{"compound": "OSG (SiCOH) with two methyl groups per three Si atoms (modeled as Si27C18O45H54)", "system": "reaction Si-O + H2O → Si-OH + H-O of one molecule with one Si-O bond, one representative site, d(Si–O) = 1.62 Å, ∠Si–O–Si = 150°, attacked Si bound to 3 O + 1 C, leaving O to 2 Si", "method": "rev-vdW-DF2 on r²SCAN+rVV10 geometries", "remark": "barely checked against measurements; the glass is a bond-switching model; probably about 0.2 eV too low, to judge by coupled cluster on molecules", "ΔE‡ (relative to the separated gas molecule and glass) [eV]": 1.41, "barrier height from the molecule's lowest-energy configuration adjacent to the bond [eV]": 1.63}
{"compound": "isolated neutral Cr–Cs atom pair", "system": "lowest electronic state found, positive when Cs carries the partial positive charge", "method": "scalar-relativistic r²SCAN", "net electric dipole at a pair distance of 2.2 Å [D]": 6.16, "net electric dipole at a pair distance of 2.4 Å [D]": 6.25, "net electric dipole at a pair distance of 2.6 Å [D]": 6.44, "net electric dipole at a pair distance of 2.8 Å [D]": 6.60, "net electric dipole at a pair distance of 3 Å [D]": 6.64}
{"compound": "molybdenum thermal ALD on the Mo(321) surface by alternating MoOCl4 and Al(CH3)3 pulses", "system": "doses: 10 Pa for 2 s then 100 Pa for 10 s, with 5 s purges", "method": "a mean-field microkinetic model on RPBE//rev-vdW-DF2 (worse than guessing on published processes)", "remark": "this model missed its lab check; every site acts as a step edge in the model; saturation is unsure, as dense layers rebuild the surface; no growth of Mo, with solid C favoured; that may be false, as this functional puts deposition too far uphill", "net growth per cycle (GPC) of Mo at 100 °C [atoms/nm²]": 0.00}
{"compound": "alpha-quartz SiO2", "space_group": "P3_221, No. 154", "system": "Pt in an interstitial position, charge state 0", "method": "r²SCAN", "QTAIM charge of a single O atom 3.7 Å away from the defect centre [e]": -1.62}
{"compound": "4H-SiC", "system": "F substitutional on C, quasi-cubic (k) C site, total magnetic moment 1 μB for q = 0 and 0 μB for q = -1, metastable configuration for q = -1", "method": "DD-r²SCAN + one-dimensional multiphonon theory with HSE06 coupling", "remark": "such values missed their lab check badly, and real capture can be far faster", "σ_n (direct multiphonon, 300 K, q = 0) [cm²]": 1e-14}
{"compound": "a shorted capacitor of polar (Pca21) Hf0.5Zr0.5O2 (001) between Mo(110) electrodes", "system": "8 cation planes thick, ordered alloy, bcc Mo strained to fit the film, single domain, polarization counted from cubic fluorite, with Si in place of all the outermost cations at its top interface, polarized toward the top interface, planes counted from the interface that the polarization points away from", "method": "r²SCAN+rVV10", "remark": "not checked against measurements; an interface reacted", "LDOS at E_F (cation plane 1) [per eV per cation]": 0.094, "LDOS at E_F (cation plane 2) [per eV per cation]": 0.0061, "LDOS at E_F (cation plane 3) [per eV per cation]": 0.00036, "LDOS at E_F (cation plane 4) [per eV per cation]": 3.6e-05, "LDOS at E_F (cation plane 5) [per eV per cation]": 0.00010, "LDOS at E_F (cation plane 6) [per eV per cation]": 0.00099}
{"compound": "pristine Ir(111)", "system": "ordered monolayer of the thiol C12H26S (R-SH → RS* + ½ H2, R = dodecyl), 3.93 molecules/nm², 1 per cell", "method": "r²SCAN+rVV10 on rev-vdW-DF2 geometries", "remark": "not checked against measurements", "Φ_bare [eV]": 5.63}
{"compound": "amorphous mixed oxide of indium, gallium and zinc in the atomic proportions 1:2:1", "system": "O atom (bonded to 1 Ga and 2 Zn; to 1 In, 1 Ga and 1 Zn without the defect; 3.86 Å from the defect) at interstitial H (charge -1; as a hydroxyl; nearest metals In at 2.5 Å, In at 2.6 Å, In at 2.6 Å, Ga at 2.9 Å and In at 3.0 Å)", "method": "LAK on r²SCAN geometries", "remark": "such values missed their lab check; a learned potential made the glass; it may ionize in a larger cell; metals trap two of the electrons, and in HSE06 such forms are almost never as stable as charge +1; includes a lasting rearrangement of the glass", "¹⁷O QCC (C_Q) [MHz]": 5.20}
{"compound": "gas-phase reaction In(NEtMe) → In(NHMe) + C2H4", "method": "CCSD(T)//PBE0-D3(BJ)", "remark": "not checked against measurements", "ΔrH(298 K) [kJ mol⁻¹]": 81.1}
{"compound": "a-Si3N4 slab terminated by NH2 (4.3 nm⁻²) and NH (4.3 nm⁻²)", "system": "reaction N-H* + ZrCp(NMe2)3 → N-Zr(C5H5)(NMe2)2* + HNMe2 (ZrCp(NMe2)3 = (cyclopentadienyl)tris(dimethylamido)zirconium), 1.16 nm² supercell", "method": "optB88-vdW//r²SCAN+rVV10", "remark": "r2SCAN+rVV10 missed its lab check on barriers; its edge-sharing tetrahedra may be unusually reactive; one patch of a glass that a learned potential made; the slab has a lower form", "E_a from the adsorbed state [eV]": 0.56, "TS energy relative to separated reactants [eV]": -0.74}
{"compound": "Si", "system": "Rh in an interstitial position, charge 0, spin 1/2, about C2v symmetry, nucleus: Si with 4 Si at 2.34 to 2.39 Å and 1 Rh at 2.50 Å, 2.5 Å from the atom with the most spin, mean of 2 alike", "method": "HSE", "remark": "sensitive to the k-mesh; the isotropic part lacks core polarization", "²⁹Si Fermi contact term [MHz]": -9.61, "silicon-29 dipolar hyperfine coupling constant (A∥ − A_iso)/2 [MHz]": -7.94}
{"compound": "gas-phase dissociation CoCp(CO)(N2) → Co(CO)(N2) + Cp", "method": "B2GP-PLYP-D3(BJ)//ωB97X-D3(BJ)", "remark": "not checked against measurements; a ground state's spin is unsure; spin-contaminated", "bond strength (BDE, 0 K) [eV]": 3.21}
{"compound": "Al1 Ni1", "space_group": "Pm-3m, No. 221", "system": "suspended (110)-oriented film, 0.61 nm in thickness,, 3-atomic-layer slab, ordered O adsorption on the top side at a coverage of 8.6 × 10¹⁴ atoms/cm²", "method": "RPBE on rescaled r²SCAN geometries", "remark": "this method missed its lab check on elements' work functions", "mean work function φ (upper and lower surfaces) [eV]": 5.07}
{"compound": "the third transition state in the aqueous oxidation of the Ge-Si bond of Ge(OH)3-SiH3 (a cluster model of SiGe) by H2O2", "system": "3 further explicit waters, etchant at 1 mol/L, multistep oxidation; at this point: Si-O forms and H transfer", "method": "ωB97M-V/SMD//B3LYP-D4", "q_IAO(central Ge) [e]": 0.86, "IAO charge q(Si) of the leaving atom [e]": 0.99}
{"compound": "bare AlN(10-10)", "system": "band of the Al-N stretch of N bonded to Al and two C (mixed with the motion of the slab's own bonds; one mode per cell) at the reacting site after the step SiMe3(NMe2) → SiMe3* + NMe2*, cell area 0.9 nm²", "method": "rev-vdW-DF2", "remark": "the product may have lower forms", "average length of the bonds undergoing the stretching vibration [Å]": 1.840}
{"compound": "pristine (100) surface of TiN", "system": "reaction [C2H6N]* + Ru(EtCp)(dmpd) → dmpd* + [C2H6N]Ru(EtCp) (Ru(EtCp)(dmpd) = (2,4-dimethylpentadienyl)(ethylcyclopentadienyl)ruthenium) at a full inhibitor layer of bis(dimethylamino)dimethylsilane (bound by SiMe2(NMe2)2 → SiC4H12N* + C2H6N*; 1.1 per nm²), A = 1.78 nm², P = 10 Pa", "method": "transition-state theory on optB88-vdW//r²SCAN+rVV10", "remark": "not checked against measurements; a higher saddle may lie on the way; a structure isn't fully relaxed; an upper limit; from a constrained structure, not a true saddle; its electronic state is in doubt; the true top may be higher; with estimated vibrations", "activation energy of the reaction from the adsorbed state, from the local Arrhenius slope at 250 °C [eV]": 3.77, "log10 of the forward rate constant from the adsorbed state (s⁻¹) at 250 °C": -22.8}
{"compound": "dissociation of adsorbed SiH4 into SiH3* and H* on Si-terminated Mo3Si(110)", "method": "harmonic transition-state theory on r²SCAN+rVV10//rev-vdW-DF2", "remark": "the same calculation in rev-vdW-DF2 missed its lab check on barriers", "log10(k_f/s⁻¹) at 200 °C": 11.3, "log10(k_f/s⁻¹) at 300 °C": 11.7, "log10(k_f/s⁻¹) at 400 °C": 12.0, "log10 of the reverse rate constant in s⁻¹ at 300 °C, per site at unit coverages": 11.8, "common logarithm of the reaction probability per molecule striking the surface from the gas at 300 °C": 0.0}
{"compound": "low-density amorphous InGaZnO4 (5.24 g/cm³)", "system": "O atom (bonded to 4 In; 2.92 Å from the defect) at an O vacancy holding two H (charge +2; as one H on metal and a hydroxyl; the missing O was bonded to 2 In and 1 Ga; nearest metals Ga at 1.8 Å, In at 2.3 Å, In at 2.4 Å, Ga at 3.2 Å and In at 3.4 Å)", "method": "r²SCAN", "remark": "not checked against measurements; a learned potential made the glass; without the cell's charged background, about 0.2 eV higher per unit of positive charge; with the core hole its sign may differ", "initial-state O 1s core-level shift (CLS) from the mean O binding energy in the defect-free film [eV]": 0.21, "defect-induced initial-state shift in the O 1s binding energy of the same atom [eV]": 0.20}
{"compound": "a free-standing (111) film of 3 cation layers cut from non-polar orthorhombic (Pbcn) ZrO2", "system": "indexed on a 5.0 × 5.6 × 5.2 Å cell, bare", "method": "r²SCAN+rVV10", "remark": "not checked against measurements; the Pbcn crystal isn't quite a minimum; the film left that phase as it relaxed, and what it became depends on the search", "average cation Bader charge in cation layer 1 from the surface (averaged over both surfaces) [e]": 2.63, "average cation Bader charge in cation layer 2 from the surface (averaged over both surfaces) [e]": 2.68}
{"compound": "amorphous InGa3Zn2O8 capped with amorphous Al2O3", "system": "Zn atom (bonded to 4 O at 1.87 to 2.26 Å; 2.3 Å from the defect's centre; 0.8 Å into the amorphous InGa3Zn2O8 from the interface) at a Ga vacancy with added 2 H (charge -1; 2.4 Å into the amorphous InGa3Zn2O8 from the interface) in a stack", "method": "HSE06 ΔSCF", "remark": "atoms' shifts narrowly missed their lab check; one small model of the interface; includes a wider rearrangement of the stack", "Zn 2p XPS peak shift toward higher binding energy from the average position inside the amorphous InGa3Zn2O8 before the defect is introduced [eV]": 0.05}
{"compound": "the gas-phase dissociation GaBr3(NHMe2)⁻ → GaBr2(NHMe2) + Br⁻", "method": "ωB97M-V//ωB97X-D3(BJ)", "remark": "not checked against measurements", "E_diss at 0 K [eV]": 1.49}
{"compound": "bare Cu(111) surface", "system": "bis(ethylcyclopentadienyl)ruthenium adsorbed on a full inhibitor layer of diethyl sulfide (bound by Et2S → C4H9S* + ½ H2; 2.7 per nm²), less one molecule per cell,, 1.48 nm² supercell", "method": "transition-state theory on rev-vdW-DF2//r²SCAN+rVV10", "remark": "not checked against measurements; with estimated vibrations", "activation energy for molecular desorption from the Arrhenius equation at 250 °C [eV]": 0.73, "log10 of the rate coefficient for molecular desorption in s⁻¹ at 150 °C": 9.5, "log10 of the rate coefficient for molecular desorption in s⁻¹ at 250 °C": 11.2, "log10 of the rate coefficient for molecular desorption in s⁻¹ at 350 °C": 12.3}
{"compound": "gas-phase reaction SiMe3F → SiMe3 + F", "method": "a collision-limit estimate on r²SCAN-D4//PBE0-D3(BJ)", "remark": "not checked against measurements", "log₁₀ of the upper-bound high-pressure-limit rate coefficient in s⁻¹ at 200 °C": -54.4, "log₁₀ of the upper-bound high-pressure-limit rate coefficient in s⁻¹ at 300 °C": -41.9, "log₁₀ of the upper-bound high-pressure-limit rate coefficient in s⁻¹ at 400 °C": -33.1}
{"compound": "Li2 Pt1", "space_group": "P6/mmm, No. 191", "method": "LAK", "remark": "not checked against measurements; the lattice has imaginary phonons at 295 K in one or more functionals", "ballistic conductance per unit area across the (0001) plane [×10¹⁵ S/m²]": 0.877, "ballistic conductance per unit area across the (10-10) plane [×10¹⁵ S/m²]": 0.310, "ballistic conductance per unit area across the (11-20) plane [×10¹⁵ S/m²]": 0.302, "ballistic conductance per unit area across the (10-11) plane [×10¹⁵ S/m²]": 0.727, "ballistic conductance per area, mean over all planes [×10¹⁵ S/m²]": 0.556}
{"compound": "cubic Y2O3", "space_group": "Ia-3, No. 206", "system": "Zn in an interstitial position", "method": "r²SCAN", "nearest-neighbour Zn–O distance, charge state 0 [Å]": 2.16, "nearest-neighbour Zn–O distance, charge state -1 [Å]": 1.99}
{"compound": "Au2 Sn1 Y2", "space_group": "P4_2/mnm, No. 136", "system": "structure optimized with r2SCAN", "method": "r²SCAN+SOC", "mean Fermi velocity v_F [×10⁵ m/s]": 5.31}
{"compound": "short-circuited W(110)/Hf0.5Zr0.5O2(001)/W(110) capacitor with a polar Pca2_1 film", "system": "8 cation planes thick, ordered alloy, bcc W strained to fit the film, abrupt single-domain model, polarization counted from cubic fluorite, with Ta in place of all the outermost cations and 1/2 O added for each outermost cation at its top interface, polarized away from the top interface, at the interface that the polarization points away from", "method": "r²SCAN+rVV10", "remark": "not checked against measurements; the film reconstructed here", "interfacial O–W contact density (O in the film, W in the electrode) [per nm²]": 21.5, "min. contact length (film O to electrode W) [Å]": 2.00, "mean contact distance d(O_film–W_electrode) [Å]": 2.17, "interfacial Ta–W contact density (Ta in the film, W in the electrode) [per nm²]": 25.2, "min. contact length (film Ta to electrode W) [Å]": 2.65, "mean contact distance d(Ta_film–W_electrode) [Å]": 3.35}
{"compound": "amorphous TiO2 with 4.1 OH per nm²", "system": "reaction O-H* + MoO2Cl2 → O-MoO2Cl* + HCl at a full inhibitor layer of (dimethylamino)trimethylsilane (bound by SiMe3(NMe2) + H* → SiC3H9* + C2H7N; 3.4 per nm²), less one molecule per cell,, 1.46 nm² cell", "method": "rev-vdW-DF2//r²SCAN+rVV10", "remark": "not checked against measurements; one patch of a glass that a learned potential made", "TS energy relative to separated reactants [eV]": 0.02, "E_a from the adsorbed state [eV]": 0.67, "inhibitor-induced shift in transition-state energy (inhibited minus uninhibited surface, each at its best site) [eV]": 0.64, "E(adsorbed products) − E(separated reactants) [eV]": -0.37, "overall reaction energy, separated reactants to separated products [eV]": -0.19}
{"compound": "Ag4 cluster adsorbed on clean InP(110)", "system": "non-reacted adsorption configuration", "method": "rev-vdW-DF2", "remark": "the same calculation in r2SCAN+rVV10 missed its lab check; an atom lies within the surface; the flat form isn't level", "energy of the heaped or upright form less the flat-lying form [eV]": -0.02}
{"compound": "diamond(111), with one H on each top C atom", "method": "r²SCAN on r²SCAN+rVV10 geometries", "high-frequency relative permittivity in the thickness direction at mid-thickness of a thin slab": 6.3}
{"compound": "freestanding HfO2 membrane with (101) faces and 12 cation layers, derived from the polar oIII polymorph (Pca2_1)", "system": "polar axis along c, clean surfaces", "method": "PBEsol on r²SCAN+rVV10 geometries", "remark": "not checked against measurements; includes the effect of the field from its faces' net charge; it may have no barrier to the lower form; only metastable", "slab energy in excess of the bulk crystal divided by the total area of both surfaces [J/m2]": 2.110, "energy with respect to the bulk monoclinic (P21/c) phase [meV per cation]": 459.4}
{"compound": "amorphous Ga-Zn oxide (Ga:Zn = 1:5)", "system": "Zn atom (neighbours O at 1.86, 1.99, 2.05 and 2.11 Å; nearest metal Zn at 2.82 Å; 3.46 Å from the defect) at an O vacancy holding two H (charge +1; as two H on metals; the missing O was bonded to 2 Ga and 1 Zn; nearest metals Ga at 1.7 Å, Zn at 1.8 Å, Ga at 2.9 Å, Zn at 3.5 Å and Zn at 3.5 Å)", "method": "LAK on r²SCAN geometries", "remark": "a learned potential made the glass; this form is never the stable one in HSE06", "s-orbital spin population in the atom's PAW sphere [electrons]": 0.000, "spin-up minus spin-down p occupancy of the atom's PAW sphere [electrons]": 0.000, "d spin density integrated over the atom's PAW sphere [electrons]": 0.007}